First-principles data

[DFT (LDA)] Mo4SSe7 (P3m1), Al substituting for Mo (site 2 of 4), 1 in 12 (remark: doubtful: the moment doesn't fit the electron count, so bands are partly filled on this k-mesh): calculated E_LUMO − E_HOMO = 0.000 eV
[DFT-PBE] zinc metasilicate (C2/m), N_O center (next to 2 Si and 1 Zn), site fraction 1/18 (remark: doubtful): calculated E_LUMO − E_HOMO = 1.188 eV
[DFT-PBEsol] zinc-blende InAs (F-43m), P substituting for As, 1 in 16: calculated E_LUMO − E_HOMO = 0.000 eV
[DFT-PBEsol] ordered Cd0.5Hg0.5S (P3m1): calculated E_LUMO − E_HOMO = 0.119 eV
[DFT-r2SCAN] TiSnS3Se (P3m1), neutral S vacancy (site 2 of 3), 24-atom cell: calculated E_LUMO − E_HOMO = 0.000 eV
[DFT-PBE] ZrPtS2Se2, I_S center (next to 1 Pt and 2 Zr) in a sheet, x_I = 8.33%: calculated E_LUMO − E_HOMO = 0.176 eV
[TPSS] ordered Ga0.5Al0.5As0.25Sb0.75 (Pm), Pb_Al center (next to 1 As and 3 Sb), x_Pb = 12.5%: calculated E_LUMO − E_HOMO = 0.000 eV
[HSEsol] Mo2SeTe3 (P3m1), neutral Se vacancy, 24-atom cell (remark: doubtful: the step to a band edge, which was taken from another method's bands, may not hold here): calculated E_LUMO − E_HOMO = 0.000 eV
[DFT (LDA)] ordered InSe0.25S0.75 (Pm), Br_Se center, site fraction 1/4: calculated E_LUMO − E_HOMO = 0.000 eV
[DFT (LDA)] ordered Cd0.25Zn0.75O (P3m1): calculated E_LUMO − E_HOMO = 0.136 eV
[r²SCAN+rVV10] ordered In0.6Ga0.4Sb0.4As0.6 (Cm), neutral H_i center, 30-atom simulation cell: calculated E_LUMO − E_HOMO = 0.000 eV
[DFT-PBE] ordered Hg0.5Zn0.5Te (P3m1), P_Te center (site 6 of 6), x_P = 5.56%: calculated E_LUMO − E_HOMO = 0.000 eV
[r²SCANh] Föppl-structure lithium peroxide, neutral Li_i center, 32-atom simulation cell: calculated E_LUMO − E_HOMO = 2.715 eV, net magnetic moment of the simulation cell (spin only) = 1 μB, maximum atom-resolved spin moment = 0.433 μB
[HSEsol] MgCdZnO3 (P3m1), Cu_Zn center (site 1 of 2), x_Cu = 25%: calculated E_LUMO − E_HOMO = 0.036 eV
[DFT-r2SCAN] In2GaAsSb2 (Imm2): calculated E_LUMO − E_HOMO = 0.000 eV
[optB88-vdW] ordered W0.5Mo0.5S1.75Te0.25 (P3m1), N_S center (site 5 of 7), site fraction 1/21: calculated E_LUMO − E_HOMO = 0.000 eV
[DFT-PBEsol] ordered W0.75Mo0.25O3 (P4), neutral Vac_W center (site 2 of 3), 32-atom simulation cell: calculated E_LUMO − E_HOMO = 0.047 eV
[DFT-PBEsol] ordered InP0.25As0.75 (R3m): calculated E_LUMO − E_HOMO = 0.000 eV
[DFT-PBE] Cd3MgZn2S4Se2 (P3m1), neutral Zn_Se center (next to 1 Mg and 3 Zn), 36-atom simulation cell: calculated E_LUMO − E_HOMO = 0.000 eV
[DFT-PBE] ordered Ga0.8Al0.2Sb (Imm2), Ge_Ga center (site 1 of 2), x_Ge = 25%: calculated E_LUMO − E_HOMO = 0.000 eV
[DFT-PBEsol] LaYTa2O8 (P2), neutral Y interstitial, 24-atom cell (remark: doubtful): calculated E_LUMO − E_HOMO = 0.000 eV
[r²SCAN+rVV10] ordered W0.5Mo0.5S1.25Se0.75 (P3m1), Sb_W center (site 1 of 2), site fraction 1/6: calculated E_LUMO − E_HOMO = 0.000 eV
[PBE0] ordered W0.5Mo0.5S2 (P-3m1), neutral W_i center, 36-atom simulation cell: calculated E_LUMO − E_HOMO = 0.000 eV
[HSE06@PBE] PbCdSSe (R3m), neutral Vac_S center, 28-atom simulation cell (remark: doubtful): calculated E_LUMO − E_HOMO = 0.377 eV